{"formula": "rubidium magnesium chloride Rb4MgCl6", "sg": "No. 167", "case": "(02-21) surface plane", "xc": "r2SCAN+rVV10", "surface energy γ [J/m2]": 0.31}
{"formula": "B2 NiGa(1 1 1) surface", "case": "spin polarisation off", "xc": "LDA", "surface energy γ [J/m2]": 1.65}